Within DFT-LDA, Ga4SbAs3 (P63mc) (remark: doubtful: the gap is so narrow that the bands may be crossed or inverted) is found to have a calculated smallest direct gap of 0.131 eV. Experiment gives GaAs0.75Sb0.25 (alloy, F-43m) a band gap of 1.08 eV (film, 300 K, photoemission). Within sX-LDA, Na3VTe4 (R3m) (P = 3 GPa) is found to have a calculated smallest direct gap of 0.619 eV. Cd3STe2 (Imm2) was studied in HSE06 hybrid DFT, where its calculated smallest direct gap equals 1.139 eV. C10H8ClN3 (P-1) was studied in r2SCAN+rVV10, where its calculated smallest direct gap equals 2.953 eV. Within HSE06 hybrid DFT, PbCdSe2 (P63mc) (under uniaxial strain of -4.5% in the [11-20] direction, other dimensions fixed) is found to have a calculated smallest direct gap of 1.790 eV. Within evGW@r2SCAN, ilmenite-type CdSnO3 (+2.4% uniaxial strain parallel to [1-100]) is found to have a calculated smallest direct gap of 2.999 eV. In the lab, unstrained CdSnO3 (ilmenite, R-3) shows a band gap of 3.07 eV. Within GLLB-SC, CdAs2 (I4122) ((100) plane strained biaxially by +1.6%, remaining dimensions unchanged) is found to have a calculated smallest direct gap of 1.082 eV. Within HSE06 hybrid DFT, Zr4Pt4SnGeSi2 (Pm) (-1.2% uniaxial strain parallel to [001]) is found to have a calculated smallest direct gap of 1.498 eV, a hole mass (harmonic mean over directions) of 0.414 m_e, an energy relative to the unstrained cell of 1.792 meV/atom and a uniaxial stress, positive in tension of -2.441 GPa.